Simulation summary

When CaSrHf2O6 (space group P4/mmm) is calculated with PBE (remark: doubtful: it includes the strain energy of another functional's geometry), the E<sub>form</sub> is -3.37 eV/atom.
When tetragonal CeVO<sub>4</sub> (space group I4<sub>1</sub>/amd, No. 141) is calculated with r2SCAN (remark: doubtful: it includes the strain energy of another functional's geometry), the E<sub>form</sub> is -3.27 eV/atom.
We ran PBE on HfZrNbN3 (space group Imm2) and found that its E<sub>form</sub> is -1.51 eV/atom.
We ran rev-vdW-DF2 on Sc<sub>2</sub>Ge<sub>2</sub>Se<sub>5</sub> (space group P-3m1, No. 164) and found that its E<sub>form</sub> is -1.05 eV/atom.
When NbMoS2Se2 (space group P-6m2) is calculated with PBEsol (remark: doubtful: it includes the strain energy of another functional's geometry), the E<sub>form</sub> is -0.91 eV/atom.
We ran PBE on TaNb<sub>3</sub>CO<sub>3</sub> (space group R3m, No. 160) and found that its E<sub>form</sub> is -1.26 eV/atom.
When In2Sc3N5 (space group Immm) is calculated with PBEsol, the E<sub>form</sub> is -1.16 eV/atom.
When ordered HgS<sub>0.2</sub>Te<sub>0.8</sub> (space group R3m, No. 160) is calculated with PBE, the E<sub>form</sub> is -0.13 eV/atom.